DFT results

1. Si0.5Ge0.5(100)-(2×1):H with one H per dimer atom, surface Si atom (bonded to Si and 2 Ge, and to Mo of the adsorbate; 0.1 Å below the adsorbate-free surface's top heavy atom) beside the adsorbed product of the step Si-H* + MoO2Cl2 → Si-MoO2Cl* + HCl, θ = 0.82 nm⁻²: PBEsol ΔSCF on r²SCAN+rVV10 geometries (remark: its lab check passed, but had no case like this; one random arrangement of the alloy; the product may have lower forms) silicon 2p3/2 ionisation energy referred to the adsorbate-free surface's vacuum level after calibration against a single measured line 104.05 eV, ΔEB(Si 2p3/2) relative to the substrate line -0.03 eV
2. beta-trisilicon tetranitride [#176], Si_N defect, on N bonded to 3 Si at 1.73 Å on average, magnetization 0 μB per cell at charge +1 and 1 μB per cell at charge 0: DD-r²SCAN (remark: one charge is never the lowest (negative U); such values missed their lab check) relaxation energy in charge state +1, from the equilibrium geometry of charge state 0 1.36 eV, Huang-Rhys parameter for charge state +1, from the relaxed geometry of charge state 0 23, effective vibrational energy ħΩ of the charge +1 state along the +1/0 configuration coordinate 55 meV, relaxation energy in charge state 0, from the equilibrium geometry of charge state +1 1.48 eV, Huang-Rhys parameter for charge state 0, from the relaxed geometry of charge state +1 44, effective vibrational energy ħΩ of the charge 0 state along the +1/0 configuration coordinate 30 meV
3. amorphous SiO2/amorphous InGaZnO4 heterostructure, interstitial H (charge +1; 6.0 Å into the amorphous InGaZnO4 from the interface; nearest its centre are H at 0.0 Å, O at 1.0 Å and O at 1.9 Å) in a stack: PBEsol on HSE06 geometries (remark: atoms' shifts narrowly missed their lab check; one small model of the interface) defect-induced initial-state O 1s CLS of a single atom at 3.1 Å from the centre of the defect 0.31 eV, initial-state O 1s core-level shift (CLS) in binding energy due to the defect for a single atom at 3.5 Å from its centre (lower in value of 2 inequivalent sites there) 0.15 eV, defect-induced O 1s core-level binding energy shift (initial-state approximation, single atom at 3.5 Å from the defect centre, higher-valued of 2 groups there) 0.38 eV, defect-induced initial-state Zn 2p CLS of a single atom at 3.5 Å from the centre of the defect 0.20 eV
4. α-quartz SiO2 [P3221], vacancy of O, net spin 1 μB at charge +1 and 0 μB at charge 0, in a metastable form at charge 0: HISS (remark: one charge is never the lowest (negative U); this method missed its lab check) E(+/0) - E_VBM 5.82 eV, E_CBM - E(+/0) 3.15 eV
5. bare W(110), reaction Ru(tmm)(CO)3 → Ru(tmm)(CO)3* (between the inhibitors; Ru(tmm)(CO)3 = tricarbonyl(trimethylenemethane)ruthenium) at a full inhibitor layer of ethanol (bound by EtOH → C2H5O* + ½ H2; 6.7 per nm²), less one molecule per cell,, 1.48 nm² cell, gas at 10 Pa: transition-state theory on optB88-vdW//r²SCAN+rVV10 (remark: not checked against measurements; a structure isn't fully relaxed; from a constrained structure, not a true saddle; the inhibitors move aside, over an unknown barrier; the reference layer relaxed to a lower form; the top may be a constrained point on the way into the layer; with estimated vibrations) lg(k/s⁻¹) for the reaction starting from the adsorbed state, 250 °C -1.9
6. amorphous In-Zn oxide (In:Zn = 1:1), O atom (bonded to 3 In; to 2 In and 2 Zn without the defect; 2.15 Å from the defect) at an O vacancy (charge +2; the missing O was bonded to 2 In and 1 Zn; nearest metals In at 2.0 Å, In at 2.1 Å, Zn at 2.8 Å, Zn at 3.3 Å and Zn at 3.5 Å): r2SCAN (remark: not checked against measurements; a learned potential made the glass; without the cell's charged background, about 0.2 eV higher per unit of positive charge; with the core hole its sign may differ) initial-state contribution to the O 1s binding energy shift from the average over O atoms in the defect-free film 0.01 eV, change in the atom's initial-state O 1s binding energy on introducing the defect 0.24 eV
7. reaction Rh(cyclo[CH2CH2CHCHCH2CHCHCH])(EtCp)* → Rh(EtCp)* + cyclo[CH2CH2CHCHCH2CHCHCH]* on Rh(211): r²SCAN+rVV10//rev-vdW-DF2 (remark: this method puts whole depositions too far uphill; the slab's lower magnetic state isn't used) energy change of the surface reaction, each species adsorbed on its own -1.05 eV
8. TaN(001)–amorphous Al2O3–TaN(001) junction, N atom (bonded to 5 Ta at 2.07 to 2.26 Å; in the electrode's outer plane) in a stack: LAK ΔSCF on r²SCAN geometries (remark: atoms' shifts narrowly missed their lab check; one small model of the interface; the stack has a lower, rebuilt form) XPS binding energy of N 1s with respect to the Fermi level, calibrated to a single experimental line 398.01 eV, relative N 1s binding energy (mean line inside the electrode set to zero) 0.06 eV